Calculated properties

Task: estimate the optB88-vdW result for AlCTi<sub>3</sub> (Pm-3m, #221).
Answer: density of states N(E) averaged over approximately E<sub>F</sub> ± 0.2 eV 0.611 states/eV per atom

Q: What does WC give for In3NAs2 (P3m1) (+3% uniaxial strain along [0001])?
A: The density of states N(E) averaged over approximately E<sub>F</sub> ± 0.2 eV is 0.159 states/eV per atom.

Q: What does PBEsol give for SbTa<sub>3</sub> (Pm-3m, #221) (remark: doubtful)?
A: The density of states N(E) averaged over approximately E<sub>F</sub> ± 0.2 eV is 0.295 states/eV per atom and the average Fermi velocity is 3.652 10⁵ m/s.

Task: estimate the MS0 result for white tin (Sn).
Answer: density of states N(E) averaged over approximately E<sub>F</sub> ± 0.2 eV 0.466 states/eV per atom, average Fermi velocity 12.96 10⁵ m/s, direction-averaged Drude plasma frequency 9.112 eV, in-plane Drude plasma frequency 9.363 eV, Drude ħω_p (c-axis component) 8.589 eV and ρ<sub>0λ</sub> averaged over transport directions 8.481 10⁻¹⁶ Ω m²

Task: estimate the r2SCAN+SOC result for CdPPt<sub>5</sub> (P4/mmm, #123).
Answer: density of states N(E) averaged over approximately E<sub>F</sub> ± 0.2 eV 0.428 states/eV per atom

Q: What does r2SCAN-L give for Al (P6/mmm, #191)?
A: The density of states N(E) averaged over approximately E<sub>F</sub> ± 0.2 eV is 0.407 states/eV per atom and the average Fermi velocity is 14.26 10⁵ m/s.

Q: What does PBEsol give for CGeSiSn (P3m1, #156) (at 5 GPa)?
A: The density of states N(E) averaged over approximately E<sub>F</sub> ± 0.2 eV is 0.067 states/eV per atom.

Task: estimate the r2SCAN result for CaCd<sub>2</sub>La (Fm-3m, #225) (cell parameters taken from CaLaRh<sub>2</sub>).
Answer: density of states N(E) averaged over approximately E<sub>F</sub> ± 0.2 eV 0.530 states/eV per atom, average Fermi velocity 5.846 10⁵ m/s, direction-averaged Drude plasma frequency 4.925 eV and ρ<sub>0λ</sub> averaged over transport directions 12.75 10⁻¹⁶ Ω m²

Task: estimate the LAK result for NbAs (R3m).
Answer: density of states N(E) averaged over approximately E<sub>F</sub> ± 0.2 eV 0.591 states/eV per atom and average Fermi velocity 3.175 10⁵ m/s

Q: What does SCAN give for Al<sub>2</sub>NbTi (Fm-3m, #225) (remark: doubtful)?
A: The density of states N(E) averaged over approximately E<sub>F</sub> ± 0.2 eV is 0.814 states/eV per atom.

Q: What does r2SCAN give for Ge<sub>4</sub>HfMo (C2/m, #12)?
A: The density of states N(E) averaged over approximately E<sub>F</sub> ± 0.2 eV is 0.292 states/eV per atom.

Q: What does r2SCAN give for AsN<sub>2</sub>SbTi<sub>4</sub> (P-6m2, #187)?
A: The density of states N(E) averaged over approximately E<sub>F</sub> ± 0.2 eV is 0.499 states/eV per atom.

Task: estimate the LDA result for Al<sub>4</sub>N<sub>2</sub>PSb (Pm, #6) (+1.5% uniaxial strain parallel to [001]).
Answer: density of states N(E) averaged over approximately E<sub>F</sub> ± 0.2 eV 0.124 states/eV per atom, energy relative to the unstrained structure 1.497 meV per atom and uniaxial stress (tension positive) 1.880 GPa

Q: What does LAK give for Ta2N (P-31m)?
A: The density of states N(E) averaged over approximately E<sub>F</sub> ± 0.2 eV is 0.303 states/eV per atom.

Task: estimate the r2SCAN result for Al<sub>3</sub>CuHf<sub>3</sub>Si<sub>2</sub> (P-62m, #189).
Answer: density of states N(E) averaged over approximately E<sub>F</sub> ± 0.2 eV 0.287 states/eV per atom

Task: estimate the WC result for Si<sub>4</sub>Ti<sub>3</sub>Zr (Cm, #8).
Answer: density of states N(E) averaged over approximately E<sub>F</sub> ± 0.2 eV 0.382 states/eV per atom